Computed values

Within r2SCAN+rVV10, Ni$_2$AsS$_2$ (space group P6$_3$/mmc) is found to have a n(Ni 3d) per atom summed over filled states of 8.7, an occupied Ni 3d band center relative to the Fermi level of -2.53 eV, a n(As 4s) per atom summed over filled states of 1.7, an occupied As 4s band center relative to the Fermi level of -11.78 eV, a n(As 4p) per atom summed over filled states of 3.5 and an occupied As 4p band center relative to the Fermi level of -4.61 eV.